Calculated properties

C4H4AlI3N2 in P-1 by HSE06+D3(BJ) -> calculated smallest direct gap 3.190 eV
CrMoFe2As4 in Pm by DFT (r2SCAN) -> cell volume per atom 15.5 Å³/atom
SnSi4O9 in C2, external pressure of 3 GPa by GW (G0W0@r²SCAN) -> calculated electronic band gap 5.39 eV
NaLaTl2I6 in R3 by PET-OMat-S (machine-learned potential) (remark: without LO-TO splitting) -> maximum zone-center phonon frequency (no LO-TO splitting) 125 cm⁻¹
Ca8Pd6CuAg in Fmm2, (100) biaxial strain, ε = -1.5% by vdW-DF -> density of states within about 0.4 eV of the Fermi energy 0.379 states/eV per atom
LaC2 in Fm-3m by DFT (LDA) -> density of states within about 0.2 eV of the Fermi energy 0.917 states/eV per atom, average Fermi velocity 4.938 10⁵ m/s
RhC4N2H4Br2 in Cmmm by DFT (LDA) -> net magnetic moment μ 0.00 μB per atom
RuGa in Immm by optB88-vdW -> density of states within about 0.2 eV of the Fermi energy 0.791 states/eV per atom, average Fermi velocity 4.069 10⁵ m/s
CaIn2As in P4/mmm by PET-MAD-S 1.6 (machine-learned potential) (remark: without LO-TO splitting) -> maximum zone-center phonon frequency (no LO-TO splitting) 183 cm⁻¹
Cs4AuH3 in Fmmm, Fmm2 configuration by DFT (r2SCAN) -> enthalpy of formation -0.25 eV atom⁻¹
ordered Zn0.2Hg0.8Se0.2Te0.8 in Imm2 by DFT (r2SCAN) -> cell volume per atom 32.9 Å³/atom
Sc3AuGa3Ge2 in P-62m by DFT-PBEsol -> enthalpy of formation -0.67 eV atom⁻¹
C24H14N2O2Te2 in P2_1/c by DFT (LDA) -> calculated smallest direct gap 0.746 eV
GeH2Cl2 in C2/m by rVV10 -> electron effective mass 0.53 m0
TaO2 in I4_1/a by DFT-PBEsol -> harmonic average of the effective mass of holes over crystal directions 1.615 m0
ordered Sn0.75Ge0.25Te in P2/c, +3% axial strain along [001] at fixed cross-section by hybrid DFT (HSE06) -> calculated smallest direct gap 0.415 eV, median energy of optical excitations 1.876 eV
SrCa3S4 in Cmmm by DFT (r2SCAN) -> cell volume per atom 24.3 Å³/atom
SnReS4 in C2/m, external pressure of 4 GPa by rVV10 -> cell volume per atom 19.5 Å³/atom
Rb3NbSe3Te in Cmc21, Cm order with 40% unlike pairs by hybrid DFT (HSE06) -> cell volume per atom 39.0 Å³/atom
LuSe3 in Cmcm by rev-vdW-DF2 -> cell volume per atom 22.4 Å³/atom
ordered GaAs0.5Sb0.5 in Fdd2, I-42d configuration by TM -> calculated electronic band gap 0.49 eV; vs lab value: GaAs0.5Sb0.5 (alloy, F-43m): band gap = 0.81 eV
Ca4AuO5 in I4/m by MACE-MPA-0 (machine-learned potential) -> cell volume per atom 14.1 Å³/atom
YP5 in P2_1/m, +3% axial strain in the [100] direction by DFT-PBEsol (remark: doubtful: the gap is so narrow that the bands may be crossed or inverted) -> calculated electronic band gap 0.02 eV
Ce2FeNiN in P4/mmm by DFT-PBEsol -> c33 359.5 GPa, c44 8.13 GPa, Voigt-Reuss-Hill Poisson ratio ν_VRH 0.392